First-principles data

Task: estimate the HISS result for the (110) surface of Ca3ZrPd4 [P4/mmm] (12.0 Å film).
Answer: theoretical electronic band gap 0.0 eV

Task: estimate the r²SCAN result for Sc$_5$Ir$_4$Pd [No. 123].
Answer: theoretical electronic band gap 0.0 eV

Task: estimate the HSE result for Ga4BNP4 [Cm].
Answer: theoretical electronic band gap 1.2 eV

Q: What does HSE give for the (010) face of YCuSTe [No. 14] (slab thickness = 7.4 Å)?
A: The theoretical electronic band gap is 1.5 eV.

Task: estimate the LDA result for pyrochlore lutetium dititanate.
Answer: theoretical electronic band gap 2.5 eV

Q: What does HSE12 give for a thin film exposing the (10$\bar{1}$0) face of VMoSi (around 12 Å in thickness, indices relative to the ordered structure's axes)?
A: The theoretical electronic band gap is 0.0 eV.

Task: estimate the HSE06+D3 result for a freestanding sheet of SbAsO$_3$ [No. 14] (3L).
Answer: theoretical electronic band gap 4.8 eV

Task: estimate the HSE result for Tl$_2$PtBr$_4$ [No. 123].
Answer: theoretical electronic band gap 2.3 eV

Q: What does HSE give for a thin film exposing the (010) face of ScZrZn$_2$ (approximately 14 Å thick, {110} in cubic notation, with lutetium replacing the outermost scandium)?
A: The theoretical electronic band gap is 0.0 eV.

Task: estimate the PBEsol+DMFT result for Ta$_2$CrS$_6$ [No. 12].
Answer: theoretical electronic band gap 0.0 eV

Task: estimate the r2SCANh result for Zn$_4$N$_2$HF [No. 22].
Answer: theoretical electronic band gap 2.7 eV

Q: What does HSE give for the (110) face of ScZrIrAg [No. 216] (slab thickness = 7.0 Å)?
A: The theoretical electronic band gap is 0.0 eV.

Q: What does HSE03 give for the (100) face of CsSbF$_4$ (cesium tetrafluoroantimonate) [No. 5] (slab thickness = 7.5 Å)?
A: The theoretical electronic band gap is 5.4 eV.

Task: estimate the MS-B86bl result for the (11$\bar{2}$0) face of CsLiTiF$_6$ [No. 149] (slab thickness = 10.6 Å).
Answer: theoretical electronic band gap 2.9 eV

Task: estimate the HSE result for the (110) face of Y$_4$ZnAl$_3$ [No. 123] (slab thickness = 7.5 Å).
Answer: theoretical electronic band gap 0.0 eV

Task: estimate the HSE result for Li$_2$AlGaTe$_2$Se$_2$ [No. 1].
Answer: theoretical electronic band gap 3.0 eV

Q: What does HSE give for the (100) face of Zr$_3$Ta$_2$C$_5$ [No. 12] (slab thickness = 18.7 Å)?
A: The theoretical electronic band gap is 0.0 eV.

Task: estimate the MS-PBEl result for ScAg$_5$ [No. 216].
Answer: theoretical electronic band gap 0.0 eV

Q: What does r²SCAN give for Ti$_3$MoCo$_2$SiGe$_2$ [No. 6]?
A: The theoretical electronic band gap is 0.0 eV.

Task: estimate the HSE result for the (110) surface of TaNbW2 [P4/mmm] (9.1 Å film).
Answer: theoretical electronic band gap 0.0 eV

Q: What does B3PW91 give for BaPb$_3$Ca$_4$Te$_8$ [No. 139]?
A: The theoretical electronic band gap is 2.1 eV.

Q: What does HISS give for Rb2NaLaF6 [No. 87]?
A: The theoretical electronic band gap is 9.5 eV.

Q: What does HSE give for WMo$_2$STe$_3$Se$_2$ [No. 8]?
A: The theoretical electronic band gap is 1.4 eV.

Task: estimate the rSCAN result for WHfTe4 [Cm].
Answer: theoretical electronic band gap 0.0 eV

Task: estimate the HSE result for the (10-10) surface of Ti6MnP2 [P-62m] (5.9 Å film).
Answer: theoretical electronic band gap 0.0 eV

Q: What does HISS give for BaHfS$_3$ (barium hafnium sulfide) [No. 63]?
A: The theoretical electronic band gap is 1.6 eV.

Task: estimate the r2SCAN+SOC result for Nb$_6$VPd [No. 139].
Answer: theoretical electronic band gap 0.0 eV

Task: estimate the HISS result for the (10-11) surface of Co2ZnSn4 [R-3m] (10.8 Å film).
Answer: theoretical electronic band gap 0.0 eV

Q: What does HSE give for the (110) surface of RuCo4Ni3 [Pmm2] (8.1 Å film)?
A: The theoretical electronic band gap is 0.0 eV.

Q: What does PBEsol+DMFT give for AlPtPd$_2$ [No. 12]?
A: The theoretical electronic band gap is 0.0 eV.

Task: estimate the r2SCAN+SOC result for the (10-10) surface of Hf6ZnSn2 [P-62m] (13.2 Å film).
Answer: theoretical electronic band gap 0.0 eV

Q: What does vdW-DF3-opt1 give for the (110) face of Zr$_4$Al [No. 87] (slab thickness = 5.0 Å)?
A: The theoretical electronic band gap is 0.0 eV.